C16H24F4CuN2 (No. 5) / r²SCAN+D3(BJ) / calculated electronic band gap: 2.42 eV
La2Pd4As3Sb (No. 115) / r²SCAN / E_f: -0.97 eV per atom
Li3AgI4 (No. 38) / r²SCAN+SOC (remark: doubtful: it includes the strain energy of another functional's geometry) / E_f: -1.22 eV per atom
Ag6AlIn3 (No. 8) / PET-OMAD-S (machine-learned potential) / E_f: -0.01 eV per atom